Simulation summary

| formula | space group | system | functional | mean distance from Te to its 3 nearest neighbours [Å] | mean distance from Se to its 3 nearest neighbours [Å] |
|---|---|---|---|---|---|
| CuPdTe2Se2 | #3 | superlattice period 2 + 2 | r2SCAN meta-GGA | 2.712 | 2.543 |